Computed values

Task: estimate the DFT-HSE06 result for an O vacancy (charge +1; the missing O was bonded to 1 In, 1 Ga and 1 Zn; nearest metals Ga at 1.7 Å, Zn at 2.1 Å, In at 2.4 Å, Zn at 3.0 Å and Ga at 3.5 Å) in amorphous InGaZnO4 (remark: not checked against measurements; a learned potential made the glass).
Answer: energy relative to the mean of the two neighbouring charge states (positive if this form is never stable) 0.62 eV

Task: estimate the DFT-HSE06 result for an O vacancy holding two H (charge +1; as two H on metals; the missing O was bonded to 1 In and 3 Zn; nearest metals Zn at 1.8 Å, Zn at 1.9 Å, Zn at 2.1 Å, In at 2.6 Å and Ga at 3.2 Å) in amorphous oxide with a metal composition of In:Ga:Zn = 1:1:4 (remark: not checked against measurements; a learned potential made the glass).
Answer: energy relative to the mean of the two neighbouring charge states (positive if this form is never stable) 2.17 eV

Q: What does DFT-HSE06 give for an O vacancy (charge +1; the missing O was bonded to 3 Ga; nearest metals Ga at 1.9 Å, Ga at 2.3 Å, Ga at 2.5 Å, Ga at 2.7 Å and Ga at 2.9 Å) in am-Ga2O3 (remark: not checked against measurements; a learned potential made the glass; the structure isn't a minimum in HSE06)?
A: The energy relative to the mean of the two neighbouring charge states (positive if this form is never stable) is 0.83 eV.

Task: estimate the DFT-HSE06 result for an O vacancy holding one H (charge 0; as H on metal; the missing O was bonded to 3 In; nearest metals In at 1.9 Å, In at 2.1 Å, Ga at 3.2 Å, In at 3.3 Å and In at 3.5 Å) in amorphous In-Ga oxide (In:Ga = 1:1) (remark: not checked against measurements; a learned potential made the glass; it may ionize in a larger cell).
Answer: energy relative to the mean of the two neighbouring charge states (positive if this form is never stable) 0.49 eV

Task: estimate the DFT-HSE06 result for an O vacancy (charge +1; the missing O was bonded to 1 In, 1 Ga and 1 Zn; nearest metals Ga at 1.9 Å, Zn at 2.4 Å, In at 2.5 Å, Zn at 2.9 Å and In at 3.5 Å) in amorphous oxide with a metal composition of In:Ga:Zn = 4:2:3 (remark: not checked against measurements; a learned potential made the glass; it may ionize in a larger cell).
Answer: energy relative to the mean of the two neighbouring charge states (positive if this form is never stable) 0.11 eV

Task: estimate the DFT-HSE06 result for an O vacancy (charge +1; the missing O was bonded to 2 Ga and 1 Zn; nearest metals Ga at 1.8 Å, Zn at 2.2 Å, Ga at 2.3 Å, Zn at 3.1 Å and Ga at 3.1 Å) in amorphous oxide with a metal composition of In:Ga:Zn = 1:3:6 (remark: not checked against measurements; a learned potential made the glass; it may ionize in a larger cell).
Answer: energy relative to the mean of the two neighbouring charge states (positive if this form is never stable) 0.67 eV

Task: estimate the DFT-HSE06 result for an O vacancy holding one H (charge 0; as H on metal; the missing O was bonded to 2 Ga and 1 Zn; nearest metals Zn at 1.6 Å, Ga at 1.8 Å, Zn at 3.0 Å, Ga at 3.0 Å and Zn at 3.4 Å) in amorphous oxide of Ga and Zn in the atomic ratio 1:2 (remark: not checked against measurements; a learned potential made the glass).
Answer: energy relative to the mean of the two neighbouring charge states (positive if this form is never stable) 1.09 eV

Q: What does DFT-HSE06 give for an O vacancy (charge +1; the missing O was bonded to 3 Ga; nearest metals Ga at 1.8 Å, Ga at 2.4 Å, Ga at 2.8 Å, Ga at 2.9 Å and Ga at 3.1 Å) in amorphous oxide with a metal composition of In:Ga:Zn = 1:4:1 (remark: not checked against measurements; a learned potential made the glass)?
A: The energy relative to the mean of the two neighbouring charge states (positive if this form is never stable) is 1.14 eV.

Task: estimate the DFT-HSE06 result for an O vacancy (charge +1; the missing O was bonded to 3 Ga and 1 Zn; nearest metals Ga at 1.6 Å, Ga at 1.9 Å, Zn at 2.6 Å, Ga at 2.8 Å and Ga at 3.6 Å) in amorphous oxide of Ga and Zn in the atomic ratio 5:1 (remark: not checked against measurements; a learned potential made the glass).
Answer: energy relative to the mean of the two neighbouring charge states (positive if this form is never stable) 0.96 eV

Q: What does DFT-HSE06 give for an O vacancy holding one H (charge 0; as H on metal; the missing O was bonded to 2 In and 1 Ga; nearest metals Ga at 1.8 Å, In at 2.2 Å, In at 2.3 Å, Ga at 3.0 Å and Ga at 3.4 Å) in amorphous oxide of In and Ga in the atomic ratio 1:2 (remark: not checked against measurements; a learned potential made the glass)?
A: The energy relative to the mean of the two neighbouring charge states (positive if this form is never stable) is 0.18 eV.

Task: estimate the DFT-HSE06 result for an O vacancy (charge +1; the missing O was bonded to 1 In, 1 Ga and 2 Zn; nearest metals Zn at 2.1 Å, Zn at 2.1 Å, In at 2.5 Å, Ga at 2.9 Å and Ga at 3.2 Å) in amorphous oxide with a metal composition of In:Ga:Zn = 3:1:2 (remark: not checked against measurements; a learned potential made the glass; it may ionize in a larger cell).
Answer: energy relative to the mean of the two neighbouring charge states (positive if this form is never stable) 0.18 eV

Q: What does DFT-HSE06 give for an O vacancy (charge +1; the missing O was bonded to 1 In, 1 Ga and 1 Zn; nearest metals Ga at 1.7 Å, Zn at 2.0 Å, In at 2.5 Å, Ga at 3.1 Å and In at 3.5 Å) in amorphous oxide with a metal composition of In:Ga:Zn = 1:3:2 (remark: not checked against measurements; a learned potential made the glass)?
A: The energy relative to the mean of the two neighbouring charge states (positive if this form is never stable) is 0.88 eV.

Q: What does DFT-HSE06 give for an O vacancy holding one H (charge 0; as H on metal; the missing O was bonded to 2 In and 1 Zn; nearest metals Zn at 1.8 Å, In at 2.1 Å, In at 2.3 Å, In at 3.4 Å and Zn at 3.4 Å) in amorphous In-Ga-Zn oxide (In:Ga:Zn = 2:1:3) (remark: not checked against measurements; a learned potential made the glass; it may ionize in a larger cell)?
A: The energy relative to the mean of the two neighbouring charge states (positive if this form is never stable) is 1.27 eV.

Task: estimate the DFT-HSE06 result for an O vacancy (charge +1; the missing O was bonded to 3 In; nearest metals In at 2.0 Å, In at 2.0 Å, In at 2.2 Å, Zn at 3.2 Å and Zn at 3.2 Å) in amorphous In-Zn oxide (In:Zn = 1:5) (remark: not checked against measurements; a learned potential made the glass; it may ionize in a larger cell).
Answer: energy relative to the mean of the two neighbouring charge states (positive if this form is never stable) 0.61 eV

Q: What does DFT-HSE06 give for an O vacancy (charge +1; the missing O was bonded to 3 In and 1 Zn; nearest metals In at 1.8 Å, In at 2.2 Å, Zn at 2.2 Å, In at 2.8 Å and In at 3.6 Å) in amorphous In-Zn oxide (In:Zn = 2:1) (remark: not checked against measurements; a learned potential made the glass; it may ionize in a larger cell)?
A: The energy relative to the mean of the two neighbouring charge states (positive if this form is never stable) is 1.45 eV.

Q: What does DFT-HSE06 give for an O vacancy (charge +1; the missing O was bonded to 2 In and 2 Zn; nearest metals Zn at 2.0 Å, In at 2.1 Å, In at 2.3 Å, Zn at 2.5 Å and In at 3.2 Å) in amorphous oxide with a metal composition of In:Ga:Zn = 1:1:2 (remark: not checked against measurements; a learned potential made the glass)?
A: The energy relative to the mean of the two neighbouring charge states (positive if this form is never stable) is 0.83 eV.

Q: What does DFT-HSE06 give for an O vacancy (charge +1; the missing O was bonded to 1 In and 3 Zn; nearest metals In at 1.9 Å, Zn at 2.2 Å, Zn at 2.5 Å, Zn at 2.5 Å and In at 3.3 Å) in amorphous In-Zn oxide (In:Zn = 1:3) (remark: not checked against measurements; a learned potential made the glass; it may ionize in a larger cell)?
A: The energy relative to the mean of the two neighbouring charge states (positive if this form is never stable) is 1.00 eV.

Task: estimate the DFT-HSE06 result for an O vacancy holding one H (charge 0; as H on metal; the missing O was bonded to 3 In; nearest metals In at 1.9 Å, In at 2.1 Å, In at 2.5 Å, Zn at 2.6 Å and In at 3.6 Å) in amorphous In-Ga-Zn oxide (In:Ga:Zn = 3:1:1) (remark: not checked against measurements; a learned potential made the glass).
Answer: energy relative to the mean of the two neighbouring charge states (positive if this form is never stable) 1.14 eV

Q: What does DFT-HSE06 give for an O vacancy (charge +1; the missing O was bonded to 1 In, 1 Ga and 1 Zn; nearest metals Zn at 2.1 Å, In at 2.4 Å, Ga at 2.4 Å, Ga at 2.6 Å and Zn at 3.2 Å) in amorphous oxide with a metal composition of In:Ga:Zn = 3:2:1 (remark: not checked against measurements; a learned potential made the glass)?
A: The energy relative to the mean of the two neighbouring charge states (positive if this form is never stable) is 1.59 eV.

Task: estimate the DFT-HSE06 result for an O vacancy (charge +1; the missing O was bonded to 4 Zn; nearest metals Zn at 1.6 Å, Zn at 2.1 Å, Zn at 2.7 Å, Zn at 2.7 Å and Ga at 3.2 Å) in amorphous Ga-Zn oxide (Ga:Zn = 1:5) (remark: not checked against measurements; a learned potential made the glass).
Answer: energy relative to the mean of the two neighbouring charge states (positive if this form is never stable) 0.41 eV

Task: estimate the DFT-HSE06 result for an O vacancy (charge +1; the missing O was bonded to 2 Ga and 1 Zn; nearest metals Ga at 1.8 Å, Zn at 2.0 Å, Ga at 2.7 Å, Ga at 3.5 Å and Ga at 3.6 Å) in amorphous oxide of Ga and Zn in the atomic ratio 1:1 (remark: not checked against measurements; a learned potential made the glass).
Answer: energy relative to the mean of the two neighbouring charge states (positive if this form is never stable) 0.64 eV

Task: estimate the DFT-HSE06 result for an O vacancy (charge +1; the missing O was bonded to 3 Ga; nearest metals Ga at 1.8 Å, Ga at 1.9 Å, Ga at 2.1 Å, Zn at 2.7 Å and Ga at 3.6 Å) in amorphous oxide with a metal composition of In:Ga:Zn = 1:2:1 (remark: not checked against measurements; a learned potential made the glass).
Answer: energy relative to the mean of the two neighbouring charge states (positive if this form is never stable) 1.17 eV

Q: What does DFT-HSE06 give for an O vacancy (charge +1; the missing O was bonded to 3 In and 1 Ga; nearest metals Ga at 1.9 Å, In at 2.3 Å, In at 2.5 Å, In at 2.8 Å and In at 3.5 Å) in amorphous In-Ga-Zn oxide (In:Ga:Zn = 10:1:1) (remark: not checked against measurements; a learned potential made the glass)?
A: The energy relative to the mean of the two neighbouring charge states (positive if this form is never stable) is 1.02 eV.

Task: estimate the DFT-HSE06 result for an O vacancy holding one H (charge 0; as H on metal; the missing O was bonded to 3 In and 1 Ga; nearest metals Ga at 1.8 Å, In at 2.4 Å, In at 2.5 Å, In at 2.6 Å and Ga at 3.4 Å) in amorphous oxide with a metal composition of In:Ga:Zn = 2:1:2 (remark: not checked against measurements; a learned potential made the glass; it may ionize in a larger cell).
Answer: energy relative to the mean of the two neighbouring charge states (positive if this form is never stable) 0.71 eV

Task: estimate the DFT-HSE06 result for an O vacancy holding one H (charge 0; as H on metal; the missing O was bonded to 3 In; nearest metals In at 1.6 Å, In at 2.1 Å, In at 2.4 Å, In at 3.1 Å and In at 3.8 Å) in amorphous In2O3 (remark: not checked against measurements; a learned potential made the glass).
Answer: energy relative to the mean of the two neighbouring charge states (positive if this form is never stable) 1.88 eV

Task: estimate the DFT-HSE06 result for an O vacancy (charge +1; the missing O was bonded to 2 In and 2 Zn; nearest metals Zn at 2.1 Å, Zn at 2.2 Å, In at 2.3 Å, In at 2.6 Å and Zn at 3.3 Å) in amorphous In-Zn oxide (In:Zn = 1:2) (remark: not checked against measurements; a learned potential made the glass; it may ionize in a larger cell).
Answer: energy relative to the mean of the two neighbouring charge states (positive if this form is never stable) 1.25 eV